{"compound": "aqueous [Zn(NH3)4]²⁺", "system": "tetrahedral, singlet", "method": "ωB97M-V/SMD//B3LYP-D4 with no outer waters", "IAO charge on Zn [e]": 1.52, "average net charge per ammonia ligand from IAO population analysis [e]": 0.12, "charge of the most positive hydrogen atom in the intrinsic atomic orbital basis [e]": 0.346}
{"compound": "ZnF3(OH)²⁻ ion in water solution", "system": "singlet, tetrahedral structure", "method": "ωB97M-V/SMD//B3LYP-D4 with no outer waters", "IAO charge on Zn [e]": 1.57, "IAO atomic charge averaged over the F ligands [e]": -0.90, "IAO partial charge of the OH ligand [e]": -0.86, "charge of the most positive hydrogen atom in the intrinsic atomic orbital basis [e]": 0.366}
{"compound": "[Zn(C3H6NO3)(H2O)4]+ in aqueous media", "system": "octahedral, singlet, ligand bound by 1 amine N and 1 carboxyl O, protonated at alcohol O; ligand, in any protonation state: L-serinate", "method": "ωB97M-V/SMD//B3LYP-D4 with no outer waters", "IAO charge on Zn [e]": 1.55, "intrinsic atomic orbital charge on the L-serinate ligand [e]": -0.73, "mean IAO partial charge on the H₂O ligands [e]": 0.04, "charge of the most positive hydrogen atom in the intrinsic atomic orbital basis [e]": 0.433}
{"compound": "[Zn(H2NSO3)(H2O)5]+ in aqueous media", "system": "octahedral, singlet, ligand bound by 1 amide N; ligand, in any protonation state: sulfamate", "method": "ωB97M-V/SMD//B3LYP-D4 with no outer waters", "IAO charge on Zn [e]": 1.56, "IAO charge on the H2NSO3 ligand [e]": -0.79, "mean IAO partial charge on the H₂O ligands [e]": 0.05, "charge of the most positive hydrogen atom in the intrinsic atomic orbital basis [e]": 0.435}
{"compound": "Zn(N2H4)(H2O)5²⁺ (aq)", "system": "octahedral, singlet, ligand bound by 1 amine N; ligand, in any protonation state: hydrazine", "method": "ωB97M-V/SMD//B3LYP-D4 with no outer waters", "IAO charge on Zn [e]": 1.56, "IAO charge on the N2H4 ligand [e]": 0.17, "mean IAO partial charge on the H₂O ligands [e]": 0.05, "charge of the most positive hydrogen atom in the intrinsic atomic orbital basis [e]": 0.435}
{"compound": "[Zn(C2H3O2)2(H2O)4](aq)", "system": "octahedral, singlet, ligand bound by 2 carboxyl O; ligand, in any protonation state: acetate", "method": "ωB97M-V/SMD//B3LYP-D4 with no outer waters", "IAO charge on Zn [e]": 1.55, "mean intrinsic atomic orbital charge per acetate ligand [e]": -0.78, "mean IAO partial charge on the H₂O ligands [e]": 0.00, "charge of the most positive hydrogen atom in the intrinsic atomic orbital basis [e]": 0.428}
{"compound": "[Zn(C2H8N2)(OH)(H2O)2]+ in aqueous media", "system": "distorted trigonal bipyramidal, singlet, ligand bound by 2 amine N; ligand, in any protonation state: ethylenediamine", "method": "ωB97M-V/SMD//B3LYP-D4 with no outer waters", "IAO charge on Zn [e]": 1.52, "intrinsic atomic orbital charge on the ethylenediamine ligand [e]": 0.21, "mean IAO partial charge on the H₂O ligands [e]": 0.05, "IAO partial charge of the OH ligand [e]": -0.84, "charge of the most positive hydrogen atom in the intrinsic atomic orbital basis [e]": 0.434}